DFT results

Q: What does r2SCAN+rVV10 give for rhombohedral Sb(N3)3(10-11) in R-3?
A: The surface energy is 0.18 J/m².

Task: estimate the DFT (r2SCAN) result for the (0001) surface of Zr3C2Sb2 in R-3m.
Answer: surface energy 0.05 J/m²